## amorphous Al$_{2}$O$_{3}$ with 7.2 OH groups/nm², Al atom (bonded to 3 Cl, and to O of the surface) of intact adsorbed AlCl3, adsorbed at a surface density of 0.90 × 10¹⁴ per cm²
PBEsol ΔSCF on r²SCAN+rVV10 geometries results
remark: not checked against measurements; one small patch, and a learned potential made the glass; the surface is metastable, as it has a lower form; a bond of the surface opens
Al 2p3/2 BE shift from Al with 3 bonded Cl neighbors in AlCl$_{3}$ vapor: -2.66 eV